Computed values

| crystal | space group | functional | mean atoms-in-molecules (AIM) basin volume for Ta [Å^3] | mean atoms-in-molecules (AIM) basin volume for V [Å^3] | mean atoms-in-molecules (AIM) basin volume for Al [Å^3] |
|---|---|---|---|---|---|
| TaVAl2 | P4/mmm, #123 | r2SCAN | 21.4 | 12.7 | 13.8 |